vapor-phase SiH4 addition to WOCl4 producing W(SiH3)(OH)Cl4 was studied in ωB97X-D3(BJ) (remark: a species has a lower, rearranged form), where its Hirshfeld charge on the W in the product equals 0.51 e.
F2 adsorbed on α-cristobalite SiO2(101) with 2.4 OSiMe3 and 2.4 OH per nm² (coverage 0.61 per nm², reacted: split into F (on Si) and CH3F (with CH3 from the surface, unbound), 1 F-F bond opened) was studied in rev-vdW-DF2//r2SCAN+rVV10 (remark: not checked against measurements; one of several forms of this termination; other products may be lower), where its reactive adsorption energy from the gas (negative if exothermic) equals -6.41 eV.
A Zn atom (bonded to 4 O; 3.51 Å from the defect) at an O vacancy (charge 0; the missing O was bonded to 3 In; nearest metals In at 1.8 Å, In at 1.9 Å, In at 2.5 Å, In at 3.2 Å and Zn at 3.5 Å) in amorphous multicomponent oxide with In, Ga and Zn cations in a mole ratio of 2:1:2 was studied in r²SCAN (remark: not checked against measurements; a learned potential made the glass; with the core hole its sign may differ), where its initial-state Zn 1s binding-energy shift (relative to its element's mean in the defect-free film) equals 0.10 eV and its initial-state Zn 1s binding-energy shift (relative to the same atom without the defect) equals 0.01 eV.
Within HSE, As incorporated on the Ti sublattice (AsTi) in rhombohedral BaTiO3 (R3m, #160) (remark: the host's gap is unsure; this method missed its lab check) is found to have a transition level above valence band (+1/-1) of 2.76 eV and a transition level below conduction band (+1/-1) of 1.53 eV.
Within ωB97M-V/SMD//B3LYP-D4 with no outer waters, [Zr(C2F3O2)(OH)3(H2O)2] dissolved in water (distorted octahedral, singlet, ligand bound by 1 carboxyl O; ligand, in any protonation state: trifluoroacetate) is found to have a HOMO energy of -10.897 eV, a LUMO energy (may be a diffuse state) of 0.579 eV, a continuum solvation energy of -163.5 kJ/mol and a dipole moment of 10.90 D.
Within r2SCAN+rVV10, a full inhibitor layer of FC6H4NH2 (bound by FC6H4NH2 + OH* → C6H5NF* + H2O) on amorphous Al2O3 surface with an OH density of 7.2 nm⁻² (1.11 nm² cell, 3.6 molecules per nm²) (remark: one patch of a glass that a learned potential made; the full layer is unfavourable at 200 °C and 100 Pa; the slab has a lower form) is found to have a highest occupied level of the slab (relative to vacuum) of -5.37 eV and a lowest unoccupied level of the slab (relative to vacuum) of -2.77 eV.
single Na atom on S-deficient freestanding monolayer 1H-MoS2, one S atom removed from the top surface was studied in rev-vdW-DF2 on r2SCAN+rVV10 geometries (remark: the same calculation in r2SCAN+rVV10 missed its lab check), where its binding energy (at its deepest site, against the free atom, positive if bound) equals 2.19 eV, its energy relative to the free atom (at the transition state for passing through) equals 5.31 eV, its energy relative to an adatom on the pristine sheet (at its deepest site) equals -1.01 eV and its energy relative to an adatom on the pristine sheet (at the transition state for passing through) equals 6.50 eV.
Within PBEsol + Landauer transport, the CsCl-type RuAl(110) / 4 atomic planes of hcp Ru(0001) / CsCl-type RuAl(110) junction (listed from the bottom up, matched at 5:10:5 surface cells, strained by up to 3.2%, close-packed rows parallel) (remark: the same calculation in r2SCAN missed its lab check on sharp joins of pure metals; an idealized interface) is found to have a specific resistance of 2.00 fΩ m², a mean electron reflection probability of 73.2 % and a Landauer conductance per area of 0.3665 ×10¹⁵ S/m².
Dissolved Cu in ZrB2 (P6/mmm) (rich limits set by the pure elements or spontaneous vacancies, ignoring other compounds) was studied in PBEsol on r2SCAN geometries (remark: not checked against measurements; may not be converged with the cell's size; this route is in doubt), where its equilibrium activation energy of diffusion as an interstitial, from its most stable site (Zr-rich) equals 8.13 eV and its equilibrium activation energy of diffusion as an interstitial, from its most stable site (B-rich) equals 7.18 eV.
A surface Si atom (bonded to 4 Ni and Si, and to F and Mo of the adsorbate; 0.1 Å above the adsorbate-free surface's top heavy atom) beside reacted MoF6 (split into F4Mo (on Ni and Si) and 2 × F (on Si)) on bare NiSi(010), in the setting Pnma, whose b is the shortest axis (coverage 0.89 per nm²) was studied in r2SCAN ΔSCF on r2SCAN+rVV10 geometries (remark: its lab check passed, but had no case like this; the thin slab distorts; the surface is metastable, as it has a lower form; other products may be lower), where its core-level Si 2p3/2 binding energy (from the Fermi level, calibrated to one measured line) equals 99.95 eV, its core-level Si 2p3/2 binding-energy shift (relative to the substrate's own line) equals 0.38 eV, its initial-state part of the Si 2p3/2 shift (relative to the substrate's own line) equals 0.19 eV and its final-state (screening) part of the Si 2p3/2 shift (relative to the substrate's own line) equals 0.19 eV.
Within r2SCAN+rVV10, the reaction Si-H + H2S → Si-SH + H2 of one molecule with one Si-H bond in hydrogenated amorphous silicon nitride (SiN:H) with 20% H (modelled as Si44N62H26) (at one 1.48 Å bond picked for a low product, with the attacked Si bonded to 1 H and 3 N, and the leaving H to 1 Si, with the molecule beside it, before it reacts) (remark: the glass is a bond-switching model) is found to have a distance from the attacked Si to the leaving H of 1.48 Å, a distance from the attacked Si to the molecule's S of 4.34 Å, a distance from the molecule's S to the transferred H of 1.35 Å and a distance from the leaving H to the transferred H of 3.90 Å.
a free-standing ZrO2 slab (parent phase: polar orthorhombic Pca21, orientation: (111), cation layers: 5) (polar axis c, with 1 × (F⁻ added on the positive face and H⁺ added on the negative face) per 46 Å² cell) was studied in one-shot HSE06 on r2SCAN+rVV10 orbitals and geometries (remark: not checked against measurements; sensitive to the arrangement of H), where its change in ionisation energy from the bare film (from the bulk band edge, mean of both faces) equals -0.42 eV.
Within PBEsol + Boltzmann transport with a constant mean free path, Cr3Si-type V3As (r2SCAN structure) (remark: the same calculation in r2SCAN missed its lab check) is found to have an apparent carrier density from the size of the mean Hall coefficient at 295 K of 1.36 ×10²² cm⁻³ and a Hall mobility at 295 K per nm of mean free path of 1.97 cm²/(V s).
Within r2SCAN+rVV10, the band of the antisymmetric N-H stretch of NH2 bonded to Si (the higher in wavenumber of 2 such; one mode per cell) at the reacting site after the step N-H* + MoO2Cl2 → N-MoO2Cl* + HCl on Si(100)-(2×1) surface made up of H–Si–Si–NH2 dimers with all NH2 groups on one side of the row (1.2 nm² cell) (remark: not checked against measurements; this method's intensities are noisy on Si and Ge, and weak ones by twofold or more; the product may have lower forms) is found to have an infrared intensity (per cell, field normal to the surface) of 0.7 km/mol.
gaseous CoO (name: cobalt monoxide) was studied in PBE0-D3(BJ)//ωB97X-D3(BJ) (remark: not checked against measurements; a ground state's spin is unsure), where its adiabatic electron affinity equals 1.56 eV.
the transition state in the aqueous cleavage of the Ta-N bond of TaO(OH)2-NHTaO(OH)2 (a cluster model of the oxidised surface of a nitride of Ta) by OH⁻ (3 further explicit waters, etchant at 1 mol/L, hydrolysis; at this point: Ta-N breaks) was studied in ωB97M-V/SMD//B3LYP-D4, where its Ta-N Wiberg bond order (bond to the leaving group) equals 0.05, its intrinsic atomic orbital charge on the central Ta equals 1.89 e and its intrinsic atomic orbital charge on the leaving N equals -0.93 e.